With r²SCAN+rVV10, we obtain for TiN(001) deposited on Ta2C(0001) an interfacial work of separation of 2.98 J/m², a work of adhesion (lesser of the work of separation and twice the metal surface energy) of 2.98 J/m², an equilibrium contact angle of 48 degrees and an interfacial distance of 2.21 Å. With r2SCAN, we obtain for an amorphous In2Ti2O7/GaN gate stack (remark: a learned potential made the glass) a density of the insulating layer of 5.030 g/cm³ and an optical dielectric constant of the insulator of 4.481. Calculations on orthorhombic PbO(100)/hexagonal BaNiO3(10-10) with r²SCAN+rVV10 with HSE06 band edges yield a ΔE_v (PbO relative to BaNiO3) of 0.56 eV and a ΔE_c (PbO relative to BaNiO3) of 0.27 eV. Calculations on amorphous SiO2/largely crystalline HfO2 with an oxide layer of Ta (dose 10.9×10¹⁴ cations/cm²) with r2SCAN (remark: a learned potential made the glass; this method failed its lab check) yield a threshold voltage shift of -0.365 V, an added stack thickness Δt of 4.900 Å and an energy relative to the crystalline oxide, normalised per cation of 0.232 eV. Calculations on the cubic RuAl(100)/cubic GeTe(100) interface with r²SCAN+rVV10 with HSE06 band edges (remark: this method failed a lab check: a barrier's change between two metals on one substrate) yield an electron injection barrier of 0.00 eV and a hole injection barrier of 0.28 eV. Calculations on AuAl2 on ZnO(0001) with r2SCAN yield an interfacial energy of -2.03 J/m². Calculations on the AuCu3-type TmIn3(100)/tetragonal AlInAs2(100) [zincblende (110)] interface with r²SCAN+rVV10 (remark: this method failed a lab check: work of separation) yield an interfacial work of separation of 1.20 J/m². Calculations on Si→Sn substitution at the CoSi2(001)/Si(001) interface (7-fold coordination model) (1.69×10¹⁴/cm²) with r2SCAN (remark: the contact is strongly strained; a lone dopant may differ; an idealized interface; this method failed its lab check) yield an interfacial segregation energy (Si bulk reference) of -0.11 eV, an E(solute at interface) − E(solute in bulk CoSi2) of -0.99 eV and an E(impurity in CoSi2) − E(impurity in Si) of 0.88 eV. Calculations on Ga(010) deposited on WB(110) with r²SCAN+rVV10 yield an interfacial work of separation of 2.34 J/m², a work of adhesion (lesser of the work of separation and twice the metal surface energy) of 2.34 J/m² and an interfacial distance of 1.75 Å. Calculations on I4/mmm MoSi2(110) on F-43m GaAs(110) with r²SCAN+rVV10 with HSE06 band edges (remark: this method failed a lab check: a barrier's change between two metals on one substrate) yield an electron injection barrier of 0.88 eV and a hole injection barrier of 0.42 eV. With r²SCAN with HSE06 band edges, we obtain for a ScP contact on AlN(0001) (remark: this method failed its lab check) an electron injection barrier of 1.98 eV and a hole injection barrier of 3.63 eV. Calculations on P63/mmc Tm(0001) on Pm-3n W(111) with r²SCAN+rVV10 yield an interfacial work of separation of 4.31 J/m², a minimum interfacial distance of 2.92 Å and an interfacial contact potential of -1.09 eV. With r²SCAN+rVV10 with HSE06 band edges, we obtain for monoclinic Y2SiO5(10-1)/cubic CdTe(100) a ΔE_v (Y2SiO5 relative to CdTe) of -3.04 eV and a ΔE_c (Y2SiO5 relative to CdTe) of 2.23 eV. Calculations on the interface between crystalline Pt and amorphous HfSiO4, with 4.5 O/nm² at the interface with r²SCAN with HSE06 band edges (remark: a learned potential made the glass; doubtful) yield a hole injection barrier of 2.495 eV. With r²SCAN+rVV10, we obtain for the tetragonal NbO2(100)/hexagonal MoTe2(0001) interface an interfacial work of separation of 0.35 J/m², a minimum interfacial distance of 3.24 Å and an interface dipole (ID) of -0.50 eV. With r²SCAN+rVV10, we obtain for TiN(001) deposited on YTaO4(010) an interfacial distance of 2.17 Å. With HSE06, we obtain for substitutional In on the Si site at the TiSi(010)/Si(110) interface (1.59×10¹⁴/cm²) (remark: the contact is strongly strained; an idealized interface; the same calculation in r2SCAN failed its lab check) a substitutional impurity energy in the bulk of the silicon, referenced to the principal interfacial site of 1.77 eV, an energy for Si-site substitution in the third atomic layer of Si with respect to the main interfacial site of 1.29 eV, an E(Si site, 1st atomic layer of Si) − E(main interface site) of 0.00 eV and a substitutional impurity energy on the silicon site in the bulk region of TiSi, referenced to the principal interface site of 2.67 eV. With r²SCAN with HSE06 band edges, we obtain for a V contact on Si(110) an electron injection barrier of 0.40 eV and a hole injection barrier of 0.72 eV. Experimentally, V on Si has a Schottky barrier for electrons of 0.61 eV ((111) face, n-type, polycrystalline contact, XPS). With r²SCAN+rVV10, we obtain for Pm-3m HoMg(100) on I4/mmm BaO2(001) a minimum interfacial distance of 2.18 Å and an interface dipole (ID) of 1.85 eV. Calculations on Pmn21 Ag3PS4(010) on Pmn21 Cu2CdSiS4(010) with r²SCAN+rVV10 with HSE06 band edges yield a ΔE_v (Ag3PS4 relative to Cu2CdSiS4) of -0.12 eV and a ΔE_c (Ag3PS4 relative to Cu2CdSiS4) of -0.18 eV. Calculations on the hexagonal Cr2AlC(10-10)/orthorhombic BaMgF4(010) interface with r²SCAN+rVV10 yield a minimum interfacial distance of 1.82 Å and an interface dipole (ID) of 0.09 eV. With r²SCAN with HSE06 band edges, we obtain for a Zr2Si contact on Si(110), with interfacial Hf (remark: this method failed its lab check) an electron injection barrier of 0.28 eV and a hole injection barrier of 0.84 eV. With r²SCAN with HSE06 band edges, we obtain for an YIn contact on F-terminated diamond(110) (remark: this method failed its lab check) an electron injection barrier of 1.94 eV and a hole injection barrier of 3.35 eV. Calculations on Y(0001) deposited on OsB2(110) with r²SCAN+rVV10 (remark: this method failed its lab check) yield an interfacial work of separation of 4.02 J/m², a work of adhesion (lesser of the work of separation and twice the metal surface energy) of 2.42 J/m² and an equilibrium contact angle of 0 degrees. With r²SCAN+rVV10, we obtain for the tetragonal MnAl(201)/trigonal Ta2C(0001) interface an interfacial work of separation of 4.06 J/m², a minimum interfacial distance of 2.59 Å and an interfacial contact potential of -0.76 eV. Calculations on the cubic LaMg(100)/tetragonal GeO2(100) interface with r²SCAN+rVV10 (remark: this method failed a lab check: work of separation) yield an interfacial work of separation of 3.73 J/m². With r²SCAN+rVV10 with HSE06 band edges, we obtain for the cubic LaMg(100)/TiO2(112) [I41/amd] interface (remark: this method failed a lab check: a barrier's change between two metals on one substrate) an electron injection barrier of 0.08 eV and a hole injection barrier of 3.51 eV. Calculations on Pa-3 PtAs2(110) on I-42d CuInSe2(110) with r²SCAN+rVV10 with HSE06 band edges yield a ΔE_c (PtAs2 relative to CuInSe2) of 0.15 eV. With r²SCAN with HSE06 band edges, we obtain for a PdIn contact on AlGaN2(0001) (remark: this method failed its lab check) an electron injection barrier of 1.74 eV and a hole injection barrier of 2.44 eV. With r²SCAN+rVV10 with HSE06 band edges, we obtain for the α-Ti2Se(010)/zircon-type ZrSiO4(100) interface (remark: this method failed a lab check: a barrier's change between two metals on one substrate) an electron injection barrier of 0.79 eV and a hole injection barrier of 5.70 eV. With r²SCAN+rVV10 with HSE06 band edges, we obtain for the orthorhombic TiGe2(010)/orthorhombic Si2CN4(100) interface (remark: this method failed a lab check: a barrier's change between two metals on one substrate) an electron injection barrier of 2.74 eV and a hole injection barrier of 3.03 eV. With r2SCAN, we obtain for the interface between crystalline Zr and amorphous HfSiO4, with 2 O/nm² at the interface (remark: a learned potential made the glass) a vacuum WF of the gate electrode with the dielectric removed of 3.655 eV and a work of separation W_sep without relaxation of 2.635 J/m².